crystal  symmetry  case  theory  remark  result
the Ca vacancy on Ca-terminated CrB-type CaSi(110)  -  ideal cut, lowest-energy termination  RPBE  the same calculation in r2SCAN missed its lab check on pure metals' adatoms; uses lower magnetic states in which it wasn't relaxed; this ideal face wouldn't be stable in equilibrium  migration barrier (along [001]) 0.48 eV; migration barrier (across [001]) 0.82 eV
TiTaN2  I41/amd  W migration by the interstitial mechanism, an ordered alloy  RPBE on r2SCAN geometries  not checked against measurements  migration barrier (along [100]) 1.28 eV; migration barrier (in all three dimensions) 1.50 eV; solution energy at the highest saddle (against bulk W) 10.27 eV
Nb  Im-3m  Nb migration by the vacancy mechanism, self-diffusion  r2SCAN  not checked against measurements  migration barrier (in all three dimensions) 0.56 eV
molybdenum  No. 229  vacancy-mediated migration of aluminum, substitutional on the Mo site, paired with V_Mo  RPBE on r2SCAN geometries  not checked against measurements  migration barrier (in all three dimensions) 1.31 eV; top of the highest hop in which the guest moves (above the lowest guest-vacancy pair) 0.63 eV; solute-vacancy binding energy (positive if they attract) 0.06 eV
CaF2-type cobalt disilicide  -  migration of the Ga_{Co}–V_{Co} pair, path: the lowest for long-range travel  RPBE  not checked against measurements  migration barrier 2.92 eV; migration volume (positive if pressure raises the barrier) 7.8 Å³; slope of the migration barrier with tensile biaxial strain in the (001) plane (minimum over orientations) -123 meV/%; slope of the migration barrier with tensile biaxial strain in the (001) plane (maximum over orientations) -11 meV/%; slope of the migration barrier with tensile strain under uniaxial stress along [100] (minimum over orientations) -51 meV/%; slope of the migration barrier with tensile strain under uniaxial stress along [100] (maximum over orientations) 18 meV/%
zinc-blende gallium monoarsenide  -  nitrogen interstitial migration, path: the lowest for long-range travel, charge 0  PBEsol  -  migration barrier 0.92 eV
zinc-blende ZnS  No. 216  hydrogen interstitial migration, path: the lowest for long-range travel, charge -1  r2SCAN  not checked against measurements  migration barrier 1.09 eV; migration volume (positive if pressure raises the barrier) 0.1 Å³; slope of the migration barrier with tensile biaxial strain in the (001) plane (minimum over orientations) -80 meV/%; slope of the migration barrier with tensile biaxial strain in the (001) plane (maximum over orientations) 40 meV/%; slope of the migration barrier with tensile strain under uniaxial stress along [110] (minimum over orientations) -112 meV/%; slope of the migration barrier with tensile strain under uniaxial stress along [110] (maximum over orientations) 30 meV/%
lone aluminum atom adsorbed on the (331) plane of its own fcc crystal (Al)  -  in a larger supercell of 135 lattice sites, no surface reconstruction  RPBE  the same calculation in r2SCAN missed its lab check  migration barrier (along [-110]) 0.38 eV
copper dialuminide  No. 140  Cu–Al vacancy pair  r2SCAN  this method missed its lab check on diffusion in compounds  migration barrier (along c) 0.63 eV; activation energy of diffusion, formation plus migration (along c, stoichiometric crystal at 300 °C) 2.63 eV
nickel monosilicide  No. 62  native nickel interstitial  PBEsol  the same calculation in r2SCAN missed its lab check on diffusion in compounds  migration barrier (along a) 2.05 eV; activation energy of diffusion, formation plus migration (along a, stoichiometric crystal at 300 °C) 3.37 eV; migration barrier (along b) 1.98 eV; activation energy of diffusion, formation plus migration (along b, stoichiometric crystal at 300 °C) 3.29 eV; migration barrier (along c) 1.98 eV; activation energy of diffusion, formation plus migration (along c, stoichiometric crystal at 300 °C) 3.29 eV
Si vacancy on Ni-terminated δ-Ni2Si(100)  -  bulk-truncated surface, most stable termination  r2SCAN  this method missed its lab check on pure metals' adatoms; its lowest form is Ni vacancy plus Ni on Si's site; a lower path may exist; uses lower magnetic states in which it wasn't relaxed  migration barrier (along [010]) 1.50 eV; activation energy of diffusion, formation plus migration (along [010], stoichiometric crystal at 300 °C) 2.95 eV; migration barrier counted from the lowest metastable state on its path (along [010]) 1.35 eV; saddle-point energy relative to the unreconstructed defect (along [010]) 1.23 eV; migration barrier (across [010]) 2.64 eV; activation energy of diffusion, formation plus migration (across [010], stoichiometric crystal at 300 °C) 4.08 eV
the Al vacancy on Al-terminated D022 Al3V(101)  -  ideal cut, lowest-energy termination  PBEsol  the same calculation in r2SCAN missed its lab check on pure metals' adatoms; a lower form of the defect may exist; this ideal face wouldn't be stable in equilibrium  migration barrier (along [010]) 0.70 eV; activation energy of diffusion, formation plus migration (along [010], stoichiometric crystal at 300 °C) 1.07 eV; migration barrier (across [010]) 0.96 eV; activation energy of diffusion, formation plus migration (across [010], stoichiometric crystal at 300 °C) 1.33 eV
tungsten silicide  No. 139  vacancy-mediated migration of aluminum, substitutional on the Si site, paired with V_Si  PBEsol on r2SCAN geometries  not checked against measurements; activation energies built on it missed their lab check  migration barrier (within the (001) plane) 0.64 eV; upper bound on the migration barrier (in all three dimensions) 1.80 eV; top of the highest hop in which the guest moves (above the lowest guest-vacancy pair) 0.55 eV
zirconium(IV) carbide  No. 225  vacancy-mediated migration of ruthenium, substitutional on the C site, paired with V_C  PBEsol on r2SCAN geometries  not checked against measurements; activation energies built on it missed their lab check  migration barrier (in all three dimensions) 2.24 eV; top of the highest hop in which the guest moves (above the lowest guest-vacancy pair) 0.24 eV
zirconium(III) nitride  No. 225  ruthenium interstitial migration  r2SCAN  not checked against measurements  migration barrier (in all three dimensions) 0.15 eV; solution energy at the highest saddle (against bulk Ru) 8.65 eV
rock-salt magnesium monoxide  -  migration of the Cl_{O}–V_{O} pair, path: the lowest for long-range travel, charge +3  r2SCAN  an unconfirmed saddle; not checked against measurements  migration barrier 2.19 eV